First-principles data

When K2BiIO6 (Fm-3m) is calculated with DFT-PBEsol, the static permittivity is 28.6.